1. gas-phase reaction Rh(iPr-amd)(CO)2 → Rh(iPr-amd)(CO) + CO, iPr-amd: N,N'-diisopropylacetamidinato: PBE0-D3(BJ) (remark: not checked against measurements) bond dissociation enthalpy at 298 K 228.6 kJ mol⁻¹, entropy change of the reaction at 298 K and 1 bar 156 J/(mol K)
2. the gas-phase dissociative ionization e⁻ + BBr3(OMe2) → BBr2(OMe2)⁺ + Br + 2 e⁻: B2GP-PLYP-D3(BJ)//ωB97X-D3(BJ) (remark: not checked against measurements) thermochemical reaction threshold ΔE(0 K) 9.29 eV
3. surface-bound CCCCC on silicon-terminated NbSi₂(101̄2): RPBE//rev-vdW-DF2 (remark: the same calculation in rev-vdW-DF2 missed its lab check) formation energy relative to CH₄(g) and H₂(g) 9.35 eV
4. tetragonal Ti-Al compound TiAl (P4/mmm, #123), P bound to the Al vacancy: r2SCAN+rVV10 on rescaled r2SCAN geometries (remark: not checked against measurements; run without spin, though r2SCAN would give the crystal moments) log10 of the vacancy concentration per host atom required to trap 50% of the P at 100 °C -64.1, log10 of the vacancy concentration per host atom required to trap 50% of the P at 400 °C -36.2, log10 of the vacancy concentration per host atom required to trap 50% of the P at 800 °C -23.2
5. amorphous InGaZnO₄ surface at a coverage of 6.9 OH per nm², surface Ga atom (bonded to 5 O; 4.4 Å below the adsorbate-free surface's top heavy atom) beside intact adsorbed AlMe2Cl, adsorbate coverage of 0.86 per nm²: HSE06 ΔSCF on r2SCAN+rVV10 geometries (remark: its lab check passed, but had no case like this; one small patch, and a learned potential made the glass; the surface is metastable, as it has a lower form; a bond of the surface opens) ΔEB(Ga 2p3/2) relative to the substrate line 0.33 eV
6. c-BP, fluorine substituting for phosphorus, charge q = 0, with off-site relaxation of F, n_def = 1×10²⁰ cm⁻³: HSE06 (partly with r2SCAN force constants) + T-matrix and Boltzmann transport (remark: the same calculation in r2SCAN missed its lab check; from a small supercell, whose images affect the defect strongly) lattice thermal conductivity κL at 200 K 223 W/(m·K), lattice thermal conductivity κL at 400 K 111 W/(m·K), lattice thermal conductivity κL at 600 K 83.1 W/(m·K)
7. monoclinic HfO₂ (P2₁/c, #14), copper substituting for hafnium, charge 0, spin 1/2, about C1 symmetry, nucleus: Hf with 7 O at 2.06 to 2.16 Å, 2.06 Å from the atom with the most spin: HSE06 (remark: a lower, rearranged state exists) net unpaired spin inside the atomic Voronoi polyhedron -0.017 electrons, spin-up minus spin-down s occupation in the atom's PAW sphere -0.001 electrons, p-projected spin magnetization within the atom's PAW sphere -0.001 electrons, d-orbital spin population in the atom's PAW sphere -0.017 electrons
8. an extra F atom in amorphous TiSi, in one cell, at the most stable site, with nearby atoms Ti 2.07, Ti 2.12, Ti 2.13, Ti 2.16 Å away, without zero-point energy: r2SCAN (remark: not checked against measurements; a site's energy may be too low, if the glass itself settled; a most stable site has a host atom moved to another place, and a lower one may have been missed; a learned potential made the glass) solution energy per atom at the most stable site relative to F₂ gas -3.32 eV